DFT results

[r²SCAN] Ag at the Σ11(113)[11̄0] STGB in bcc Mo, substitutional solute on the Mo site, 3.04 atoms nm⁻²: minimum Ag-Mo distance = 2.81 Å, Bader charge on the silver solute = -0.38 e, solute-induced expansion normal to the boundary (relative to the clean boundary) = 0.07 Å